amorphous oxide of Ga and Zn in the atomic ratio 5:1, O atom (bonded to 2 Ga and 1 Zn; 3.17 Å from the defect) at interstitial H (charge -1; as a hydroxyl; nearest metals Zn at 2.2 Å, Ga at 2.6 Å, Ga at 2.7 Å, Ga at 2.8 Å and Ga at 2.9 Å); r²SCAN (remark: such values missed their lab check; a learned potential made the glass; metals trap two of the electrons; includes a lasting rearrangement of the glass); C_Q(¹⁷O) 5.98 MHz; electric-field-gradient (EFG) asymmetry η 0.70
ligand-exchange pathway from TiHCl3 + SiH4 to TiH2Cl2 + SiH3Cl in the gas phase; transition-state theory with Eckart tunneling on ωB97M-V//ωB97X-D3(BJ) (remark: not checked against measurements); log10 of the bimolecular rate constant in cm³/(molecule·s) at 100 °C (high-pressure limit) -27.7; log10 of the bimolecular rate constant in cm³/(molecule·s) at 200 °C (high-pressure limit) -24.7; log10 of the bimolecular rate constant in cm³/(molecule·s) at 300 °C (high-pressure limit) -22.7; log10 of the bimolecular rate constant in cm³/(molecule·s) at 400 °C (high-pressure limit) -21.3